{"compound": "Zn3SSe2", "space_group": "I-4m2", "system": "+2.4% biaxial strain in the (001) plane", "method": "GW (G₀W₀@r2SCAN)", "computed band-gap energy [eV]": 2.6}
{"compound": "GeBi2Te4", "space_group": "R-3m", "system": "-2.4% uniaxial strain along [1-100]", "method": "r2SCAN+rVV10", "strain energy per atom [meV per atom]": 3.544, "uniaxial normal stress (compression negative) [GPa]": -1.440}